Calculated properties

compound, space group, theory, remark, average high-frequency dielectric constant, orientationally averaged refractive index in the long-wavelength limit
YInSe3, "P21/m, no. 11", GGA-PBEsol, doubtful, 7.302, 2.702